Within PET-OMAD-S (machine-learned potential), the sodium lithium beryllium antimonide NaLiBe2Sb2 in P-3m1, trigonal (+3.6% uniaxial deformation along [11-20]) (remark: without LO-TO splitting) is found to have a maximum zone-center phonon frequency (no LO-TO splitting) of 459 cm-1.

Within hybrid DFT (HSE06), the Nb-Co-Ir compound Nb2CoIr3 in R-3m, rhombohedral (remark: doubtful: the cell isn't fully relaxed; without LO-TO splitting) is found to have a maximum zone-center phonon frequency (no LO-TO splitting) of 354 cm-1.

the W-Cu-Ni compound WCuNi2 in I-4m2, tetragonal was studied in EAM (force field) (remark: doubtful: it relaxed to a cell whose proportions differ from the given one's by over 8%; without LO-TO splitting), where its maximum zone-center phonon frequency (no LO-TO splitting) equals 299 cm-1.

the magnesium zinc oxide Mg2ZnO3 in P4/nmm, tetragonal was studied in DFT (PBEsol) (remark: without LO-TO splitting), where its maximum zone-center phonon frequency (no LO-TO splitting) equals 633 cm-1.

AgZn3InS5 in P1 (at 4 GPa) was studied in DFT (PBEsol) (remark: without LO-TO splitting), where its maximum zone-center phonon frequency (no LO-TO splitting) equals 368 cm-1.

the barium telluride BaTe3 in P-421m, tetragonal was studied in DFT (r2SCAN) (remark: without LO-TO splitting), where its maximum zone-center phonon frequency (no LO-TO splitting) equals 168 cm-1.

the tin sulfide Sn2S3 in P-3m1, trigonal was studied in r²SCAN+rVV10 (remark: without LO-TO splitting), where its maximum zone-center phonon frequency (no LO-TO splitting) equals 299 cm-1.

CsNaIn2O2 in Cm was studied in hybrid DFT (HSE06) (remark: without LO-TO splitting), where its maximum zone-center phonon frequency (no LO-TO splitting) equals 415 cm-1.